Calculated properties

InGaZnO4 in P2/m, Zn_Ga–N_O, Ga and Zn ordered in rows, charge +3, spin 1/2, on the O site with 1 Ga and 3 In at a mean 2.15 Å, about C1 symmetry, nucleus: Zn with 4 O at 1.94 to 2.19 Å, 3.01 Å from the atom with the most spin by PBEsol on HSE06 geometries → ⁶⁷Zn quadrupolar coupling constant CQ 27.9 MHz, net unpaired spin inside the atomic Voronoi polyhedron 0.019 electrons